{"compound": "TiVCr2N4", "space_group": "Pmmm", "method": "DFT-PBEsol", "remark": "doubtful", "heat of formation [eV/atom]": -1.07}
{"compound": "Pb₂Ir", "space_group": "Fm3̄m, no. 225", "method": "PET-MAD-S 1.6 (machine-learned potential)", "heat of formation [eV/atom]": 0.05}
{"compound": "InNiPdSb", "space_group": "P4mm, no. 99", "method": "rMS-RPBEl", "remark": "doubtful: it includes the strain energy of another functional's geometry", "heat of formation [eV/atom]": -0.19}
{"compound": "V₂SrO₅", "space_group": "Pmmn, no. 59", "method": "DFT (LDA)", "remark": "doubtful: it includes the strain energy of another functional's geometry", "heat of formation [eV/atom]": -3.03}
{"compound": "VGe₂", "space_group": "P6₂22, no. 180", "method": "rMS-RPBEl", "remark": "doubtful: it includes the strain energy of another functional's geometry", "heat of formation [eV/atom]": -0.25}
{"compound": "PdK₂S₂", "space_group": "Pbam, no. 55", "method": "DFT (LDA)", "heat of formation [eV/atom]": -1.03}
{"compound": "Pb₂MgCaP₄", "space_group": "Aem2, no. 39", "method": "SCAN+rVV10", "remark": "doubtful: it includes the strain energy of another functional's geometry", "heat of formation [eV/atom]": -0.20}
{"compound": "LiH3N3C3O3Cl", "space_group": "R3m", "method": "MACE-MPA-0 (machine-learned potential)", "heat of formation [eV/atom]": -1.00}
{"compound": "Ni₃GeSe₄", "space_group": "Pc, no. 7", "method": "DFT-HSE06", "remark": "doubtful: it includes the strain energy of another functional's geometry", "heat of formation [eV/atom]": -0.15}
{"compound": "Al₅Ir₂Ta", "space_group": "I4/mmm, no. 139", "method": "AM05", "remark": "doubtful: it includes the strain energy of another functional's geometry", "heat of formation [eV/atom]": -0.58}
{"compound": "Sc₂CaO₄", "space_group": "Fd3̄m, no. 227", "method": "DFT (LDA)", "heat of formation [eV/atom]": -3.80}
{"compound": "Al₄Cu₅", "space_group": "I4/mmm, no. 139", "method": "PET-MAD-S 1.6 (machine-learned potential)", "heat of formation [eV/atom]": -0.15}
{"compound": "Rb3K3Cd6AsP5", "space_group": "P31m", "method": "DFT-PBEsol", "heat of formation [eV/atom]": -0.33}
{"compound": "PdNi2CuIn6", "space_group": "Pm", "method": "SevenNet-0 (machine-learned potential)", "heat of formation [eV/atom]": -0.20}
{"compound": "Cr₂Mo₃C₂N₃", "space_group": "I4mm, no. 107", "method": "DFT-r2SCAN", "remark": "doubtful", "heat of formation [eV/atom]": -0.25}
{"compound": "CoAlNa₂O₄", "space_group": "P2/m, no. 10", "method": "DFT-r2SCAN", "heat of formation [eV/atom]": -2.24}